Simulation summary

rutile SnO2 in P42/mnm, P on O's site, charge +3, P relaxed off the site, like an interstitial beside a vacancy by HSE06 => on-site force constant of P along the softest direction 21.7 eV/Å², on-site IFC of P (intermediate axis) 26.0 eV/Å², on-site spring constant k_max of phosphorus in the direction of greatest stiffness 32.6 eV/Å²